InF$_{3}$ (#221), ε$_{biax}$ = -1% in the (110) plane by LDA => elastic strain energy 1.692 meV/atom, average of the two in-plane principal stresses (tension taken as positive) -1.578 GPa
Pd$_{2}$Si (#189), -1.2% uniaxial strain parallel to [1$\bar{1}$00] by PET-MAD-S 1.6 (machine-learned potential) => elastic strain energy 0.618 meV/atom, uniaxial stress (tension positive) -1.142 GPa
InGaAsSb (R3m), -4.5% biaxial strain in the (0001) plane by PET-MAD-S 1.6 (machine-learned potential) => elastic strain energy 37.51 meV/atom, average of the two in-plane principal stresses (tension taken as positive) -4.870 GPa
CoNi2 (P-3m1), +4.5% shear strain between [1-100] and [0001] by PET-OMat-S (machine-learned potential) => elastic strain energy 5.301 meV/atom, shear stress 3.406 GPa